crystal  case  theory  shortest phosphorus bond at the most stable domain-wall position [Å]  q_Bader(P) at the most stable domain-wall site [e]  shortest P bond length in the preferred domain [Å]  P Bader charge in the more stable domain [e]
P in place of N at the 180° domain wall on (10-10) in wurtzite GaN  the zigzag inversion boundary IDB*, charge 0, one defect per 99 Å² of wall  r2SCAN+rVV10  2.19  -1.11  2.19  -1.11
P in place of N at the 180° domain wall on (11-20) in wurtzite AlN  the armchair inversion boundary, charge 0, one defect per 107 Å² of wall  r2SCAN+rVV10  2.18  -2.37  2.18  -2.37